First-principles data

a-SiO₂ surface at a coverage of 4.1 OH/nm², band of the symmetric Si-C stretch of CH3 bonded to Si (mixed with the motion of the slab's own bonds; one mode per cell) at the reacting site after the step O-H* + SiMe3(OEt) → O-SiMe3* + EtOH, 1.5 nm² cell
functional: PBEsol
remark: not checked against measurements; one small patch, and a learned potential made the glass; the product may have lower forms; less sure, as it couples to atoms that were held; rough, from few k-points
infrared intensity (per cell, summed over both in-plane directions): 11 km/mol

a single Ni adatom on monolayer MoS2 under 1.5% of biaxial tension
functional: transition-state theory on PBEsol with r2SCAN+rVV10's prefactor
remark: the same calculation in r2SCAN+rVV10 missed its lab check on barriers
rate per path of hopping in the easiest direction (25 °C): 0.011 s⁻¹
rate per path of hopping in the easiest direction (100 °C): 9.4 s⁻¹
rate per path of hopping in the easiest direction (250 °C): 22000 s⁻¹
rate per path of hopping in the easiest direction (400 °C): 1.6e+06 s⁻¹

V_O filled by two H in amorphous In-Ga-O, In:Ga = 1:1, mean over sites
functional: HSE06
remark: a learned potential made the glass; not checked against measurements; a larger cell would probably lower r2SCAN's barrier at some sites
lowest single-hop barrier (charge 0, from two H on metals to H2): 1.48 eV

polar orthorhombic ZrO₂ (space group 29) with cation-site Gd at 12.5% and compensating O vacancies on 3.12% of the O sublattice, (111) film at 0% biaxial strain, one quasi-random Zr28Gd4O62 cell, single domain, axis 1 the long one and 3 along the polarization as counted from fluorite
functional: r2SCAN+rVV10
remark: not checked against measurements; a more distorted form of the stress-free polar phase is lower
elastic constant C44: 69 GPa
elastic constant C55: 65 GPa
elastic constant C66: 96 GPa

amorphous In-Ga-Zn-O (In:Ga:Zn = 1:1:2), O atom (neighbours Ga at 1.89 Å (which has 4 O), Zn at 1.97 Å (4 O), Zn at 2.01 Å (4 O), Zn at 2.04 Å (4 O); 2.21 Å from the defect) at an O vacancy (charge +2; the missing O was bonded to 2 Ga and 1 Zn; nearest metals Ga at 1.7 Å, Zn at 1.9 Å, Ga at 1.9 Å, Zn at 3.3 Å and In at 3.3 Å), 1 eV broadening, energy scale calibrated to ZnO's measured peak
functional: LAK with a full core hole on r2SCAN geometries
remark: not checked against measurements; a learned potential made the glass; the structure isn't a minimum in HSE06; includes a lasting rearrangement of the glass
peak cross-section of the O K-edge absorption (1st of 2 peaks): 1.42 Mb
peak cross-section of the O K-edge absorption (2nd of 2 peaks): 0.37 Mb

Mo (110), bare, reaction [C4H9S]* + MoO2(acac)2 → acac* + [C4H9S]MoO2(acac) (MoO2(acac)2 = bis(acetylacetonato)dioxomolybdenum) at a full inhibitor layer of butanethiol (bound by BuSH → C4H9S* + ½ H2; 5.9 per nm²), 1.54 nm² cell
functional: optB88-vdW//r2SCAN+rVV10
remark: not checked against measurements; a structure isn't fully relaxed; from a constrained structure, not a true saddle; its electronic state is in doubt
transition-state energy (relative to the separated reactants): 6.28 eV
activation barrier (from the adsorbed state): 7.22 eV

bare (111)-oriented copper surface, C atom (bonded to H and 2 C, and to Cu of the surface; one of 2 alike) of intact adsorbed benzaldehyde, coverage 1.14 per nm²
functional: r2SCAN ΔSCF on r2SCAN+rVV10 geometries
remark: not checked against measurements
core-level C 1s binding-energy shift (relative to C bonded to H and 2 C in gaseous benzaldehyde, 1.38 and 1.39 Å from its heavy neighbours, after adding the adsorbate-free surface's work function): -1.41 eV
initial-state part of the C 1s shift (relative to C bonded to H and 2 C in gaseous benzaldehyde, 1.38 and 1.39 Å from its heavy neighbours, after adding the adsorbate-free surface's work function): 1.45 eV
final-state (screening) part of the C 1s shift (relative to C bonded to H and 2 C in gaseous benzaldehyde, 1.38 and 1.39 Å from its heavy neighbours, after adding the adsorbate-free surface's work function): -2.86 eV

wurtzite Ga₀.₇₅Sc₀.₂₅N with 8.33% Y on the cation sublattice, stress-free, one quasi-random Ga32Sc12Y4N48 cell, single domain
functional: PBEsol
remark: the same calculation in r2SCAN+rVV10 missed its lab check
piezoelectric constant d33: 16.0 pm/V
piezoelectric constant d31: -6.1 pm/V
piezoelectric constant d15: -4.1 pm/V
piezoelectric constant d33,f of a clamped film (along c): 9.25 pm/V

reaction IrO(Cp)* → IrO* + (Cp)* on Ir(111)
functional: harmonic transition-state theory on rev-vdW-DF2
remark: this method missed its lab check on barriers
log10 of the forward rate constant in s⁻¹ (200 °C): 7.6
log10 of the forward rate constant in s⁻¹ (300 °C): 8.5
log10 of the forward rate constant in s⁻¹ (400 °C): 9.2
log10 of the backward rate constant in s⁻¹ (300 °C, per site at unit coverages): 3.0

amorphous In-Zn oxide (In:Zn = 1:1), In atom (bonded to 5 O; 3.94 Å from the defect) at an O vacancy (charge 0; the missing O was bonded to 1 In and 3 Zn; nearest metals Zn at 1.4 Å, Zn at 1.8 Å, Zn at 1.9 Å, In at 2.3 Å and Zn at 3.0 Å)
functional: HSE06 on r2SCAN geometries
remark: such values missed their lab check, which had only other elements; a learned potential made the glass
quadrupole coupling C_Q of ¹¹⁵In: 161 MHz

RuSi in Pm-3m, no. 221, antisite mixing between the sublattices, long-range order parameter 0.75, where 1 is ordered and 0 random
functional: PBEsol
remark: the lattice partly rebuilt itself on relaxing; a cell changed shape, which a film might not allow; not fully relaxed
shortest distance from Ru to the nearest Ru: 2.43 Å
shortest distance from Ru to the nearest Si: 2.25 Å
shortest distance from Si to the nearest Si: 2.27 Å

gaseous ZrF2(OH), name: difluoro(hydroxo)zirconium
functional: ωB97M-V without VV10//ωB97X-D3(BJ)
dipole moment: 2.49 D